Calculated properties

Crystal & Space group & System & Method & Result \\
\hline
hafnium vanadium antimonide Hf$_{6}$VSb$_{2}$ & P31m & - & PBEsol+DMFT & largest local d moment surviving at long times in the paramagnet 0.277 μ_B; largest instantaneous d-shell moment m$_{inst}$ 1.892 μ_B \\
FePt2Ni & P4/mmm & - & PBEsol+DMFT & largest local d moment surviving at long times in the paramagnet 2.817 μ_B; largest instantaneous d-shell moment m$_{inst}$ 2.981 μ_B \\
Fe7Ni & P4/mmm & Pt substituting for Fe (site 2 of 3), 1 in 28 & PBEsol+DMFT & largest local d moment surviving at long times in the paramagnet 1.118 μ_B; largest instantaneous d-shell moment m$_{inst}$ 2.099 μ_B \\
1T-PdSe2 & P-3m1 & - & PBEsol+DMFT & largest local d moment surviving at long times in the paramagnet 0.038 μ_B; largest instantaneous d-shell moment m$_{inst}$ 0.960 μ_B; effective mass enhancement 1.037 \\
HfNbS$_{2}$Te$_{2}$ & Cm & - & PBEsol+DMFT & largest local d moment surviving at long times in the paramagnet 0.259 μ_B; largest instantaneous d-shell moment m$_{inst}$ 1.738 μ_B; effective mass enhancement 1.140 \\
CrKLiSe$_{4}$Ti & P2/m & - & PBEsol+DMFT & largest local d moment surviving at long times in the paramagnet 3.286 μ_B; largest instantaneous d-shell moment m$_{inst}$ 3.490 μ_B \\
Mg-Co-Zn compound Mg$_{2}$CoZn$_{3}$ & R$\bar{3}$m & - & PBEsol+DMFT & largest local d moment surviving at long times in the paramagnet 0.212 μ_B; largest instantaneous d-shell moment m$_{inst}$ 1.332 μ_B \\
CCrHfN & P4/mmm & P atom occupying a C lattice site, 1 in 8 & PBEsol+DMFT & largest local d moment surviving at long times in the paramagnet 2.819 μ_B; largest instantaneous d-shell moment m$_{inst}$ 3.113 μ_B \\